Simulation summary

* rhombohedral Cs2Rb2KCuSb2 (R-3m, no. 166): r²SCAN+rVV10 shifted to the HSE06 gap long-wavelength index of refraction 2.54, optical permittivity ε_opt 6.43, index of refraction n for 589 nm light 3.52, Δn(λ → ∞) 0.289, birefringence value (Δn) at λ = 589 nm 0.943, direct absorption onset at α = 1 μm⁻¹ 2.09 eV
* monoclinic FeRhO4 (P21/c, no. 14): r²SCAN+U magnetisation μ0M 0.57 T, spin polarization ratio at the Fermi level 72 %
* Rh2O3(II)-type Al2O3: r²SCAN shifted to the HSE06 gap direct absorption onset at α = 1 μm⁻¹ 7.55 eV, computed absorption edge offset above Eg 0.05 eV, direct absorption onset at α = 10 μm⁻¹ 8.17 eV, linear absorption coefficient (direct transitions, 589 nm) 0.00 per μm, ideal solar cell efficiency η (thickness L = 0.5 μm, direct absorption) 0.0 %
* trigonal CaGa2Si2 (P-3m1, no. 164): DFT-r2SCAN magnitude of e²qQ/h at the Ga site 20.4 MHz, highest ν_NQR(Ga) 10.2 MHz, Si-site Vzz -0.59 ×10²¹ V/m², asymmetry parameter of the electric field gradient at Si 0.00